Relaxed structures from a DFT study of Au on Al's site at the Al core of the 90° Shockley partial in AlSb (F-43m)

They can include metastable forms and reference structures, such as a clean host or a free molecule. Learned potentials proposed many of the starting structures, and made any amorphous part.

The defect in the dipole's cell (Al287AuSb288, charge +2), relaxed in r2SCAN:
576
Lattice="21.3824 -21.4636 0.0156 23.9224 21.4636 -0.0279 0 0 17.4789" pbc="T T T"
Al 24.768 -17.43 0.016
Sb 17.074 -14.751 0.013
Sb 24.646 -14.757 0.01
Al 19.603 -13.855 0.015
Al 27.131 -13.818 0.006
Sb 11.958 -11.192 0.024
Sb 19.564 -11.176 0.013
Sb 27.097 -11.155 0.003
Al 22.09 -10.282 0.009
Sb 22.123 -7.603 0.009
Sb 29.621 -7.602 0.001
Al 9.397 -6.676 0.019
Al 17.09 -6.703 0.005
Al 24.646 -6.702 0.005
Al 32.133 -6.738 0.021
Sb 32.194 -4.064 0.02
Sb 9.337 -3.98 0.021
Sb 17.203 -4.024 0.001
Sb 24.771 -4.022 0.003
Al 4.197 -3.131 0.013
Al 19.768 -3.134 0.006
Al 27.297 -3.112 -0.005
Sb 20.077 -0.467 0.005
Al 1.283 0.459 0.005
Al 22.626 0.454 -0.005
Sb 8.339 3.145 0.004
Sb 22.992 3.116 -0.006
Sb 38.594 3.084 0.013
Al 25.537 4.034 -0.004
Al 41.119 4.035 -0.009
Sb 33.322 6.642 0.035
Sb 18.16 6.693 -0.005
Sb 25.674 6.709 -0.001
Al 20.669 7.592 -0.007
Al 28.214 7.596 0.005
Al 35.869 7.562 0.002
Sb 13.217 10.291 -0.015
Sb 20.716 10.266 0.002
Sb 28.266 10.28 0.001
Al 15.728 11.139 0.027
Al 23.223 11.176 -0.006
Al 30.802 11.17 0.016
Sb 23.195 13.856 -0.009
Sb 30.791 13.864 -0.001
Al 18.194 14.679 -0.011
Al 25.707 14.753 -0.011
Sb 25.602 17.434 -0.021
Al 20.56 18.314 -0.02
Sb 3.862 -0.454 0.06
Al 8.876 0.504 0.123
Al 33.296 3.939 0.088
Sb 15.699 13.795 0.073
Al 34.719 -3.273 0.214
Au 15.071 0.672 0.275
Sb 35.255 -0.664 0.735
Al 12.961 0.84 1.599
Sb 37.903 -0.664 1.93
Al 13.246 -6.654 2.142
Sb 13.291 -3.951 2.066
Sb 31.332 -0.497 2.126
Al 26.439 0.464 2.105
Al 42.826 0.475 2.144
Sb 11.943 3.264 2.111
Al 9.475 7.665 2.132
Sb 18.502 -18.325 2.191
Al 21.015 -17.422 2.195
Sb 20.881 -14.751 2.194
Sb 28.376 -14.718 2.18
Al 15.755 -13.898 2.198
Al 23.39 -13.854 2.191
Sb 15.749 -11.195 2.193
Sb 23.346 -11.181 2.189
Sb 30.83 -11.153 2.173
Al 10.687 -10.27 2.213
Al 18.29 -10.29 2.199
Al 25.853 -10.276 2.19
Al 33.349 -10.335 2.184
Sb 33.338 -7.692 2.187
Sb 10.699 -7.559 2.204
Sb 18.328 -7.601 2.205
Sb 25.88 -7.605 2.187
Al 20.871 -6.711 2.195
Al 28.389 -6.714 2.182
Sb 5.511 -4.007 2.205
Sb 20.997 -4.03 2.199
Sb 28.487 -4.038 2.178
Al 38.266 -3.305 2.189
Al 15.917 -3.192 2.19
Al 30.999 -3.171 2.199
Al 8.041 -3.075 2.234
Al 23.54 -3.119 2.183
Sb 23.871 -0.451 2.163
Al 18.81 0.429 2.169
Al 5.137 0.468 2.237
Sb 4.629 3.116 2.187
Sb 19.202 3.092 2.159
Sb 26.812 3.125 2.166
Al 37.185 3.886 2.195
Al 21.738 4.005 2.167
Al 29.397 3.993 2.177
Al 7.08 4.089 2.152
Al 14.381 4.241 2.162
Sb 37.134 6.604 2.18
Sb 21.895 6.683 2.177
Sb 29.491 6.68 2.182
Sb 14.452 6.865 2.197
Al 32.05 7.546 2.229
Al 16.977 7.627 2.185
Al 24.415 7.6 2.18
Sb 16.983 10.279 2.205
Sb 24.474 10.281 2.181
Sb 32.082 10.252 2.2
Al 19.48 11.168 2.187
Al 26.998 11.182 2.183
Sb 19.441 13.835 2.187
Sb 26.985 13.867 2.177
Al 21.933 14.743 2.177
Al 29.512 14.769 2.183
Sb 21.818 17.417 2.165
Al 24.308 18.328 2.161
Sb 23.978 21.003 2.154
Al 35.836 -6.849 2.3
Sb 16.245 -0.558 2.309
Sb 34.532 3.034 2.323
Sb 35.799 -4.199 2.428
Sb 7.762 -0.387 2.374
Al 33.784 0.456 2.655
Sb 12.62 -0.404 4.019
Al 38.923 0.454 4.231
Al 12.107 -3.056 4.292
Sb 27.566 -0.453 4.326
Sb 41.518 -0.46 4.269
Al 1.284 0.463 4.349
Al 30.077 0.462 4.253
Sb 15.525 3.123 4.304
Sb 22.991 3.114 4.347
Al 25.541 4.024 4.346
Al 41.116 4.025 4.341
Al 10.753 4.184 4.316
Sb 10.721 6.825 4.313
Sb 25.58 17.418 4.348
Al 20.562 18.335 4.343
Sb 22.27 -18.338 4.38
Al 24.762 -17.424 4.381
Sb 17.072 -14.762 4.377
Sb 24.635 -14.758 4.378
Al 19.602 -13.866 4.377
Al 27.128 -13.856 4.375
Sb 11.957 -11.207 4.391
Sb 19.567 -11.187 4.377
Sb 27.079 -11.193 4.373
Al 14.485 -10.259 4.374
Al 22.091 -10.291 4.375
Al 29.577 -10.308 4.361
Sb 29.572 -7.659 4.367
Sb 22.127 -7.614 4.373
Sb 14.506 -7.55 4.357
Al 32.093 -6.88 4.372
Al 17.072 -6.699 4.399
Al 24.646 -6.706 4.369
Al 9.444 -6.602 4.394
Sb 32.088 -4.248 4.361
Sb 39.496 -4.098 4.402
Sb 17.16 -4.014 4.418
Sb 24.767 -4.03 4.363
Sb 9.461 -3.868 4.395
Al 4.165 -3.144 4.378
Al 19.737 -3.124 4.377
Al 27.287 -3.125 4.358
Sb 3.823 -0.469 4.36
Sb 20.02 -0.45 4.392
Al 22.616 0.451 4.354
Sb 30.65 3.091 4.389
Sb 38.571 3.11 4.359
Sb 8.278 3.27 4.373
Al 18.039 4.01 4.362
Sb 33.315 6.629 4.441
Sb 18.159 6.684 4.372
Sb 25.681 6.705 4.357
Al 35.868 7.545 4.375
Al 20.669 7.581 4.365
Al 28.222 7.6 4.361
Al 13.217 7.689 4.382
Sb 13.208 10.328 4.379
Sb 20.712 10.254 4.367
Sb 28.28 10.291 4.363
Al 15.736 11.122 4.4
Al 23.216 11.167 4.367
Al 30.818 11.196 4.376
Sb 15.719 13.768 4.444
Sb 23.186 13.845 4.362
Sb 30.83 13.903 4.365
Al 18.195 14.697 4.382
Al 25.695 14.741 4.359
Al 15.162 0.458 4.514
Al 33.281 3.924 4.509
Al 34.51 -3.298 4.605
Al 8.793 0.677 4.639
Sb 34.002 -0.679 5.143
Al 11.226 0.714 5.98
Sb 31.34 -0.664 6.304
Sb 30.829 -11.153 6.548
Sb 21.009 -4.03 6.547
Sb 13.301 -3.91 6.55
Al 30.951 -3.294 6.533
Al 23.55 -3.12 6.547
Sb 23.865 -0.451 6.534
Sb 37.914 -0.509 6.469
Al 26.406 0.48 6.523
Al 42.798 0.46 6.462
Sb 19.25 3.104 6.548
Sb 26.787 3.138 6.542
Sb 11.915 3.232 6.483
Al 21.777 4.011 6.541
Al 29.357 4.024 6.545
Al 14.431 4.072 6.517
Sb 14.437 6.732 6.536
Sb 21.91 6.69 6.548
Al 24.429 7.596 6.545
Al 9.475 7.659 6.511
Sb 24.476 10.275 6.549
Al 26.999 11.167 6.549
Sb 26.971 13.849 6.543
Al 21.931 14.746 6.544
Al 29.495 14.739 6.545
Sb 21.818 17.424 6.531
Al 24.31 18.334 6.532
Sb 23.984 21.012 6.502
Sb 18.475 -18.337 6.558
Al 20.994 -17.435 6.563
Sb 20.867 -14.762 6.566
Sb 28.37 -14.712 6.574
Al 15.8 -13.855 6.565
Al 23.378 -13.866 6.565
Sb 15.771 -11.167 6.554
Sb 23.334 -11.193 6.563
Al 10.692 -10.268 6.575
Al 18.312 -10.289 6.566
Al 25.84 -10.291 6.556
Al 33.338 -10.301 6.579
Sb 33.333 -7.656 6.585
Sb 10.706 -7.554 6.576
Sb 18.35 -7.61 6.567
Sb 25.86 -7.623 6.556
Al 35.845 -6.839 6.638
Al 20.885 -6.709 6.556
Al 28.369 -6.749 6.553
Al 13.252 -6.628 6.555
Sb 28.437 -4.087 6.551
Sb 5.475 -4.042 6.559
Al 38.231 -3.19 6.564
Al 7.997 -3.119 6.564
Al 15.913 -3.058 6.611
Al 4.948 0.469 6.568
Al 18.792 0.45 6.611
Sb 4.613 3.132 6.554
Al 37.283 4.008 6.581
Al 7.074 4.094 6.586
Sb 29.477 6.704 6.555
Sb 37.194 6.69 6.557
Al 16.948 7.594 6.56
Al 32.032 7.578 6.596
Sb 16.969 10.253 6.582
Sb 32.078 10.276 6.568
Al 19.474 11.14 6.553
Sb 19.448 13.804 6.552
Sb 35.813 -4.188 6.716
Sb 7.465 -0.47 6.653
Sb 34.74 3.083 6.698
Sb 16.178 -0.381 6.809
Al 35.479 0.501 7.018
Sb 11.13 -0.463 8.402
Al 11.807 -3.077 8.65
Sb 27.734 -0.448 8.643
Al 39.17 0.444 8.603
Al 30.333 0.459 8.604
Sb 22.26 -18.343 8.749
Al 27.122 -13.816 8.747
Sb 27.092 -11.153 8.744
Al 14.495 -10.276 8.742
Al 22.091 -10.284 8.748
Al 29.596 -10.26 8.729
Sb 14.536 -7.577 8.72
Sb 22.126 -7.605 8.745
Sb 29.618 -7.596 8.74
Al 17.092 -6.704 8.748
Al 24.648 -6.7 8.742
Sb 39.488 -4.125 8.722
Sb 17.214 -4.023 8.744
Sb 24.773 -4.02 8.735
Al 19.781 -3.133 8.74
Al 27.298 -3.109 8.73
Sb 20.12 -0.467 8.73
Sb 41.682 -0.468 8.687
Al 1.271 0.455 8.748
Al 22.657 0.458 8.718
Sb 8.311 3.129 8.735
Sb 23.007 3.121 8.731
Sb 30.681 3.114 8.704
Sb 15.638 3.272 8.733
Al 25.547 4.034 8.733
Al 41.121 4.032 8.732
Al 18.133 4.092 8.74
Al 10.735 4.154 8.673
Sb 18.202 6.744 8.744
Sb 25.677 6.709 8.737
Sb 10.711 6.797 8.69
Al 13.223 7.63 8.718
Al 20.705 7.62 8.737
Al 28.215 7.591 8.744
Al 35.869 7.561 8.742
Sb 13.216 10.277 8.724
Sb 20.729 10.286 8.743
Sb 28.261 10.273 8.741
Al 23.233 11.187 8.734
Sb 30.773 13.845 8.739
Sb 23.196 13.863 8.731
Al 18.194 14.678 8.729
Al 25.707 14.755 8.73
Sb 25.595 17.433 8.72
Al 20.562 18.314 8.721
Al 24.752 -17.43 8.755
Sb 17.076 -14.754 8.755
Sb 24.639 -14.756 8.75
Al 19.605 -13.862 8.757
Sb 11.958 -11.193 8.764
Sb 19.568 -11.183 8.755
Al 9.374 -6.705 8.763
Al 32.13 -6.73 8.759
Sb 32.193 -4.057 8.759
Sb 9.288 -4.02 8.766
Al 4.187 -3.134 8.754
Sb 3.843 -0.458 8.805
Al 8.66 0.454 8.835
Sb 38.595 3.083 8.753
Al 33.294 3.939 8.826
Sb 33.321 6.642 8.774
Al 15.724 11.135 8.766
Al 30.796 11.157 8.756
Sb 15.699 13.792 8.812
Al 34.719 -3.271 8.953
Al 15.094 0.69 9.076
Sb 35.256 -0.662 9.476
Al 12.732 0.716 10.162
Sb 37.905 -0.664 10.67
Sb 13.324 -3.899 10.789
Al 26.459 0.467 10.838
Sb 11.948 3.214 10.812
Sb 18.504 -18.327 10.935
Al 21.017 -17.425 10.941
Sb 20.882 -14.754 10.938
Sb 28.368 -14.722 10.917
Al 15.755 -13.898 10.938
Al 23.39 -13.854 10.935
Sb 15.751 -11.195 10.933
Sb 23.346 -11.18 10.931
Sb 30.824 -11.148 10.908
Al 18.293 -10.293 10.938
Al 25.852 -10.273 10.931
Al 33.342 -10.326 10.911
Sb 33.336 -7.685 10.921
Sb 18.335 -7.604 10.942
Sb 25.878 -7.601 10.927
Sb 10.714 -7.544 10.941
Al 20.877 -6.712 10.931
Al 28.387 -6.709 10.922
Al 13.263 -6.615 10.874
Sb 5.498 -4.014 10.947
Sb 21.009 -4.032 10.931
Sb 28.484 -4.033 10.918
Al 38.267 -3.306 10.929
Al 30.996 -3.167 10.939
Al 15.97 -3.081 10.915
Al 23.551 -3.117 10.919
Sb 31.325 -0.493 10.863
Sb 23.901 -0.45 10.889
Al 42.833 0.474 10.892
Sb 4.611 3.114 10.925
Sb 19.283 3.119 10.928
Sb 26.819 3.129 10.908
Al 37.184 3.887 10.934
Al 21.796 4.027 10.925
Al 29.402 3.997 10.918
Al 7.061 4.082 10.881
Al 14.396 4.188 10.879
Sb 37.134 6.605 10.92
Sb 21.92 6.701 10.923
Sb 29.496 6.684 10.923
Sb 14.456 6.823 10.921
Al 16.973 7.626 10.928
Al 24.435 7.611 10.923
Al 9.463 7.671 10.863
Sb 16.98 10.279 10.946
Sb 24.481 10.29 10.922
Sb 32.089 10.259 10.94
Al 19.479 11.169 10.928
Al 27.003 11.184 10.924
Sb 19.441 13.836 10.928
Sb 26.982 13.867 10.919
Al 21.934 14.744 10.918
Al 29.507 14.764 10.926
Sb 21.82 17.418 10.907
Al 24.31 18.329 10.905
Sb 23.989 21.005 10.911
Al 10.695 -10.258 10.953
Al 35.835 -6.848 11.038
Al 8.024 -3.089 10.985
Sb 16.497 -0.449 11.022
Al 19.008 0.449 10.959
Al 5.102 0.464 10.995
Al 32.055 7.551 10.969
Sb 34.53 3.035 11.062
Sb 35.798 -4.198 11.167
Sb 7.704 -0.408 11.152
Al 33.78 0.458 11.393
Sb 12.693 -0.401 12.684
Al 12.134 -3.03 13.026
Sb 41.518 -0.46 13.012
Al 30.077 0.464 12.996
Al 38.924 0.455 12.971
Sb 15.54 3.136 13.041
Al 10.737 4.187 12.989
Sb 10.718 6.828 13.033
Sb 22.275 -18.338 13.127
Al 24.768 -17.427 13.13
Sb 17.073 -14.761 13.117
Sb 24.637 -14.76 13.122
Al 19.603 -13.865 13.119
Al 27.131 -13.857 13.116
Sb 11.961 -11.199 13.131
Sb 19.568 -11.186 13.118
Sb 27.079 -11.193 13.113
Al 22.092 -10.289 13.116
Al 29.577 -10.306 13.1
Al 14.487 -10.246 13.109
Sb 29.571 -7.657 13.106
Sb 22.127 -7.611 13.114
Sb 14.512 -7.533 13.088
Al 32.092 -6.879 13.11
Al 17.077 -6.676 13.123
Al 24.646 -6.703 13.111
Al 9.454 -6.591 13.13
Sb 32.086 -4.246 13.099
Sb 39.496 -4.096 13.142
Sb 17.178 -3.989 13.133
Sb 24.766 -4.026 13.106
Sb 9.483 -3.858 13.128
Al 4.17 -3.141 13.126
Al 19.764 -3.12 13.112
Al 27.287 -3.121 13.101
Sb 3.845 -0.464 13.147
Sb 27.565 -0.449 13.072
Al 1.299 0.463 13.112
Al 22.711 0.454 13.111
Sb 23.022 3.123 13.109
Sb 30.652 3.094 13.131
Sb 38.572 3.111 13.099
Sb 8.274 3.26 13.093
Al 18.052 4.021 13.104
Al 25.562 4.033 13.098
Al 41.117 4.026 13.083
Sb 18.166 6.693 13.111
Sb 25.693 6.713 13.103
Al 20.675 7.588 13.105
Al 28.231 7.607 13.104
Al 35.87 7.551 13.114
Al 13.21 7.705 13.082
Sb 13.205 10.341 13.101
Sb 20.715 10.26 13.107
Sb 28.287 10.297 13.104
Al 15.735 11.127 13.137
Al 23.22 11.172 13.107
Al 30.825 11.203 13.116
Sb 23.189 13.849 13.103
Sb 30.839 13.911 13.104
Al 18.196 14.699 13.123
Al 25.698 14.745 13.102
Sb 25.584 17.422 13.093
Al 20.562 18.336 13.084
Sb 20.166 -0.462 13.157
Al 15.256 0.46 13.195
Al 33.282 3.928 13.249
Sb 33.317 6.633 13.182
Sb 15.72 13.772 13.183
Al 34.508 -3.297 13.343
Al 8.838 0.677 13.363
Sb 33.999 -0.678 13.881
Al 11.345 0.721 14.674
Sb 31.339 -0.666 15.047
Sb 37.91 -0.509 15.206
Al 42.796 0.463 15.205
Sb 11.882 3.269 15.174
Al 14.376 4.144 15.183
Sb 14.423 6.79 15.246
Al 9.485 7.657 15.243
Sb 18.477 -18.335 15.3
Al 20.998 -17.433 15.307
Sb 20.868 -14.76 15.308
Sb 28.381 -14.715 15.312
Al 23.381 -13.865 15.307
Al 15.799 -13.849 15.303
Sb 15.77 -11.16 15.29
Sb 23.335 -11.191 15.304
Sb 30.833 -11.155 15.284
Al 10.697 -10.257 15.315
Al 18.309 -10.279 15.301
Al 25.842 -10.29 15.296
Al 33.341 -10.302 15.311
Sb 33.334 -7.656 15.321
Sb 18.346 -7.599 15.297
Sb 25.86 -7.622 15.298
Sb 10.719 -7.54 15.312
Al 20.884 -6.707 15.298
Al 28.37 -6.75 15.295
Al 13.265 -6.607 15.289
Sb 28.436 -4.087 15.293
Sb 5.501 -4.026 15.3
Sb 21.009 -4.03 15.296
Sb 13.342 -3.891 15.277
Al 30.951 -3.296 15.274
Al 38.229 -3.189 15.303
Al 8.03 -3.105 15.302
Al 23.552 -3.12 15.294
Al 15.956 -3.015 15.328
Sb 23.89 -0.453 15.312
Al 18.839 0.435 15.303
Al 5.034 0.471 15.337
Al 26.423 0.481 15.284
Sb 4.636 3.129 15.298
Sb 19.237 3.098 15.292
Sb 26.797 3.141 15.294
Al 21.763 4.014 15.287
Al 29.364 4.028 15.291
Al 37.282 4.01 15.32
Al 7.097 4.091 15.319
Sb 21.908 6.691 15.29
Sb 29.483 6.708 15.298
Sb 37.194 6.693 15.296
Al 16.946 7.603 15.292
Al 24.428 7.599 15.287
Al 32.036 7.585 15.338
Sb 16.971 10.26 15.32
Sb 24.479 10.279 15.289
Sb 32.084 10.284 15.308
Al 19.475 11.143 15.293
Al 27.003 11.174 15.289
Sb 19.45 13.807 15.292
Sb 26.982 13.858 15.284
Al 21.932 14.747 15.285
Al 29.509 14.753 15.285
Sb 21.819 17.425 15.272
Al 24.311 18.335 15.275
Sb 23.981 21.012 15.25
Al 35.844 -6.838 15.377
Sb 7.594 -0.441 15.449
Sb 34.74 3.085 15.437
Sb 35.812 -4.187 15.454
Sb 16.257 -0.357 15.5
Al 35.476 0.501 15.756
Sb 11.453 -0.364 17.162
Al 39.163 0.445 17.34
Al 11.873 -3.043 17.386
Sb 27.74 -0.451 17.4
Sb 41.673 -0.469 17.423
Al 30.338 0.457 17.351
Sb 30.684 3.112 17.448
Sb 15.434 3.301 17.423
Al 10.756 4.169 17.404
Sb 10.725 6.808 17.43
Sb 22.273 -18.339 17.489
Al 14.495 -10.274 17.48
Al 29.602 -10.266 17.47
Sb 14.534 -7.577 17.457
Sb 39.487 -4.124 17.461
Al 17.996 4.021 17.453
Al 13.23 7.648 17.455
